DFT results

Within linear response in PBEsol, OsSc₂ (space group I4/mmm) is found to have an electron-phonon coupling constant of 0.11.
Within HSE06 hybrid DFT, Ho₄O₅Cl₂ (space group R3̄m) (remark: 4f levels left out) is found to have a computed band-gap energy of 5.8 eV.